First-principles data

Task: estimate the r²SCAN result for a regular O atom near the interface of amorphous HfO2 on amorphous In3GaZn2O8 (2.5 Å into the amorphous In3GaZn2O8 from interface 1, total charge +1, reaction: O-H → H on another O, sought towards the channel's middle) (remark: one path at one site in one model; only H's modes are counted; not checked against measurements).
Answer: vibrational zero-point term in the forward activation barrier for ¹H -0.132 eV, ZPE correction to the forward barrier (D) -0.094 eV, zero-point energy correction to the reverse barrier for hydrogen -0.122 eV, ΔZPE of the reverse barrier with deuterium -0.087 eV, zero-point energy of the products minus that of the reactants, with hydrogen -0.010 eV and zero-point energy contribution to ΔE of reaction, with deuterium -0.007 eV

Q: What does optB88-vdW//rev-vdW-DF2 give for the elementary step CH2CH(CH)O* + O* → CH2CH(C)O* + OH* on Mo(321) (remark: the same calculation in rev-vdW-DF2 missed its lab check)?
A: The activation energy relative to the separately adsorbed reactants is 1.52 eV.

Task: estimate the r2SCAN-D4//ωB97X-D3(BJ) result for the gas-phase ligand exchange MoF5 + Al(CH3)3 → Mo(CH3)F4 + Al(CH3)2F (remark: not checked against measurements).
Answer: reaction enthalpy ΔH_r (298 K) -112.8 kJ/mol

Q: What does r²SCAN give for an In atom (bonded to 6 O; 3.46 Å from the defect) at an O vacancy holding one H (charge -1; as H on metal; the missing O was bonded to 3 In; nearest metals In at 1.6 Å, In at 2.1 Å, Ga at 3.1 Å, In at 3.5 Å and In at 3.6 Å) in amorphous indium-gallium oxide (1:1 In:Ga) (remark: such values missed their lab check, which had only other elements; a learned potential made the glass; it may ionize in a larger cell; metals trap two of the electrons, and in HSE06 such forms are almost never as stable as charge +1)?
A: The ¹¹⁵In NQCC (C_Q) is -354 MHz and the quadrupolar asymmetry parameter η_Q is 0.33.

Task: estimate the ωB97M-V//ωB97X-D3(BJ) result for SiH2⁻ formation through loss of neutral H2O in DEA to gaseous SiH2(OH2) (remark: not checked against measurements).
Answer: thermochemical threshold E_th(0 K) -0.39 eV

Q: What does r2SCAN+rVV10 give for Nb adatom on a free-standing graphene monolayer with one missing C atom (remark: this method missed its lab check)?
A: The depth of the deepest binding site below the free-atom energy (positive if bound) is 7.97 eV, the E_TS − E_free atom for penetration through the sheet is -3.86 eV, the most favourable site energy per Nb atom relative to bulk Nb is -1.20 eV, the saddle-point energy for Nb permeation through the sheet, relative to bulk Nb is 2.90 eV, the ΔE_min (ref. adatom on pristine sheet) is -6.72 eV and the transition-state energy for passing through the sheet, relative to an adatom on the pristine sheet is -2.62 eV.

Q: What does LDA give for rock salt Al0.75Sc0.25N with Gd on 16.7% of the cation sites (stress-free, one quasi-random Al28Sc12Gd8N48 cell) (remark: the same calculation in r2SCAN+rVV10 missed its lab check)?
A: The E − E_wz is 102.5 meV per formula unit.

Task: estimate the RPBE//r2SCAN+rVV10 result for the etch step *TiF + *O + HF(g) + HF(g) → *TiF-F + *O-H + HF(g) (HF splitting its H-F bond over TiF and O, with a second HF as the proton's relay) on rutile-type TiO2(110) fluorinated to 5.2 terminal F and 5.2 bridging F per square nanometer (1.15 nm² surface cell) (remark: not checked against measurements; sensitive to the slab's thickness; the surface is metastable, as it has a lower form).
Answer: E_ads of both molecules together before reaction (negative if bound) -0.06 eV, E_rxn, isolated reactants to isolated products 0.96 eV and ΔE from separated reactants to adsorbed products, prior to desorption 0.95 eV

Task: estimate the PBEsol ΔSCF on r2SCAN geometries result for a defect pair of a magnesium-on-gallium substitution and a fluorine-on-nitrogen substitution in GaN (charge +1, atom: Mg with 3 N at 1.99 to 2.01 Å and 1 F at 2.05 Å, part of the defect) (remark: such values missed their lab check, which had only other elements; the frozen core may make Mg's shifts 10 to 20% too large).
Answer: Mg 2p binding energy minus that of magnesium substituting for gallium in charge state -1 1.54 eV

Q: What does ωB97X-D3(BJ) give for gaseous Rh(MeCp)(C4H6)⁻ (doublet, rearranged, anion of: (butadiene)(methylcyclopentadienyl)rhodium) (remark: the ion is at best metastable)?
A: The distance between the closest pair of rhodium and carbon atoms is 2.067 Å.

Task: estimate the rev-vdW-DF2 result for SiBr3Cl* → SiBr2Cl* + Br* on Si-terminated TiSi(210) (b < c < a) (remark: the saddle is mainly another motion than the bond's breaking).
Answer: Si-Br separation at the saddle point for the dissociating bond 2.30 Å, abs(ν_imag) at the TS, rigid slab 20 cm-1, q_Bader(ads) at the TS -0.15 e and ZPVE correction to the forward barrier height -0.01 eV

Task: estimate the r2SCAN+rVV10 result for a free-standing (001) slab of tetragonal (P42/nmc) ZrO2 with 5 cation layers (hkl relative to a 3.6 Å × 3.6 Å × 5.2 Å cell, unpassivated) (remark: not checked against measurements).
Answer: mean surface M–(μ_2-O) bond distance 2.03 Å, mean net Bader charge of surface O coordinated to 2 metal atoms -1.27 e, mean surface M–(μ_4-O) bond distance 2.26 Å and mean net Bader charge of surface O coordinated to 4 metal atoms -1.34 e

Q: What does scalar-relativistic r2SCAN give for an isolated pair of neutral Cl and Ca atoms (lowest electronic state found, relative to the separate atoms) (remark: not checked against measurements)?
A: The pair potential V(r) at r = 1 Å is 83.78 eV, the pair potential V(r) at r = 1.1 Å is 55.72 eV, the pair potential V(r) at r = 1.2 Å is 38.48 eV, the pair potential V(r) at r = 1.3 Å is 26.69 eV, the pair potential V(r) at r = 1.4 Å is 17.43 eV and the pair potential V(r) at r = 1.5 Å is 10.72 eV.

Task: estimate the PBE0-D3(BJ) result for the gas-phase reaction vtms → Si(CH2)(CH3)(CHCH2) + CH4 (vtms: vinyltrimethylsilane, SiC5H12).
Answer: imaginary-mode wavenumber at the first-order saddle point, sign dropped 1438 cm-1, C-H separation at the saddle point for the dissociating bond 1.718 Å, Si-C separation at the saddle point for the dissociating bond 2.216 Å and d(C–H) at the transition state for the incipient bond 1.339 Å

Q: What does PBE0-D3(BJ)//ωB97X-D3(BJ) give for gaseous B(SMe)3 (name: tris(methanethiolato)borane) (remark: not checked against measurements; the ion is at best metastable)?
A: The electron affinity (adiabatic) is -0.21 eV and the vertical detachment energy (VDE) of the anion is 0.90 eV.

Task: estimate the r2SCAN-D4//rev-vdW-DF2 result for solid Al(NMe3)2Cl2H (molecular crystal, space group Pnma, 4 formula units per primitive cell) (remark: the same calculation in rev-vdW-DF2 missed its lab check on differences between like compounds).
Answer: static sublimation energy without vibrational contributions 88.9 kJ/mol, ΔH_sub(298 K) estimated as ΔE_static − 2RT 83.9 kJ/mol and DFT-D4 dispersion term in the electronic sublimation energy 50.5 kJ/mol

Q: What does B3LYP-D4/C-PCM with 12 explicit outer waters give for the [Si(C6H4O2)2(OH)]⁻ anion in water (trigonal bipyramidal, singlet, ligand bound by 4 phenolic O; ligand, in any protonation state: catecholate)?
A: The mean bond length from Si to the ligand's phenolic O is 1.749 Å, the mean Si–OH bond distance is 1.666 Å, the number of H-bonds donated by the solute to the outer waters is 1 and the number of solute–outer water hydrogen bonds with the solute as acceptor is 5.

Q: What does r2SCAN+rVV10//rev-vdW-DF2 give for the reaction 4 RhSi(s) + Rh(CH2CHCH2)(CO)2(g) → Rh5Si3(s) + SiO2(s) + 15/4 C(s) + 5/4 CH4(g) (remark: this method missed its lab check, putting depositions too far uphill)?
A: The electronic contribution to the reaction energy is -7.89 eV, the Δ_rG at 200 °C, p_i = 1 bar for every gas is -7.44 eV, the Δ_rG at 300 °C, p_i = 1 bar for every gas is -7.36 eV and the Δ_rG at 400 °C, p_i = 1 bar for every gas is -7.26 eV.

Task: estimate the transition-state theory on HSE06-D3(BJ)//r2SCAN+rVV10 result for MoO2Br2 adsorbed on a full inhibitor layer of acetic acid (bound by AcOH + NH2* → C2H3O2* + NH3; 4.3 per nm²) on a-Si3N4 slab terminated by NH2 (4.3 nm⁻²) and NH (4.3 nm⁻²) (surface cell area 1.16 nm², p = 10 Pa) (remark: not checked against measurements; one patch of a glass that a learned potential made; the slab has a lower form; with estimated vibrations).
Answer: log10 of the equilibrium fractional coverage of the molecular (non-dissociated) precursor state at 400 °C, ignoring its reactions -5.0

Task: estimate the HSE06 result for YNi2B2C (space group I4/mmm) (r2SCAN structure).
Answer: ballistic-limit conductance per cross-sectional area, current crossing the (001) plane 0.582 ×10¹⁵ S/m², ballistic-limit conductance per cross-sectional area, current crossing the (100) plane 0.739 ×10¹⁵ S/m², ballistic-limit conductance per cross-sectional area, current crossing the (110) plane 0.786 ×10¹⁵ S/m², ballistic-limit conductance per cross-sectional area, current crossing the (101) plane 0.734 ×10¹⁵ S/m² and ballistic-limit conductance per cross-sectional area, current crossing the (111) plane 0.775 ×10¹⁵ S/m²

Task: estimate the PBE0-D3(BJ)//ωB97X-D3(BJ) result for gaseous Co(CO) (name: carbonylcobalt).
Answer: electronic energy of the quartet relative to the doublet 0.18 eV

Q: What does HSE06 on r2SCAN geometries give for an O atom (bonded to 1 In and 2 Ga; 2.76 Å from the defect) at interstitial H (charge -1; as H on metal; nearest metals In at 1.9 Å, In at 2.0 Å, In at 2.8 Å, In at 3.1 Å and In at 3.4 Å) in amorphous 2:2:1 indium-gallium-zinc oxide (remark: such values missed their lab check; a learned potential made the glass; usually not the lowest form at this charge)?
A: The C_Q (e²qQ/h) of ¹⁷O is 5.05 MHz.

Q: What does r2SCAN+rVV10//rev-vdW-DF2 give for Al-terminated γ-TiAl(110) bearing an AlF adlayer (surface cell area 1.37 nm²) (remark: not checked against measurements; at best metastable in rev-vdW-DF2; the slab's lower magnetic state isn't used)?
A: The ΔE_ads per adsorbate (mean, 11.7 nm^-2, negative = exothermic) is -2.42 eV.

Q: What does rev-vdW-DF2 give for solid Zr(BH4)4 (molecular crystal, space group P-43m, 1 formula unit per primitive cell) (remark: this method missed its lab check on differences between like compounds; the crystal has an imaginary mode)?
A: The ΔZPE of sublimation is -1.2 kJ/mol.